- NaSbHf2O6 (I-42m): DFT-PBEsol density 7.775 g/cm³, mean distance to the nearest neighbour 2.143 Å, lattice constant a 5.579 Å, lattice constant c 8.203 Å, mean distance from the Sb site to its 4 nearest neighbours 2.315 Å
- ordered ZrCoP₀.₅Sb₀.₅ (R3m): DFT-PBE density 7.290 g/cm³, mean distance to the nearest neighbour 2.464 Å, lattice constant a 4.170 Å, lattice constant c 20.56 Å, mean distance from the P site to its 4 nearest neighbours 2.518 Å
- VNbN₂ (P321): DFT-PBEsol density 6.987 g/cm³, mean distance to the nearest neighbour 1.995 Å, lattice constant a 5.046 Å, lattice constant c 5.557 Å, mean distance from the V site to its first shell of neighbours 2.055 Å
- Hf₂NbSiO₈ (Cmm2): DFT-PBE density 7.445 g/cm³, mean distance to the nearest neighbour 1.926 Å, lattice constant a 6.598 Å, lattice constant b 6.678 Å, lattice constant c 6.135 Å, mean distance from the Nb site to its 6 nearest neighbours 2.051 Å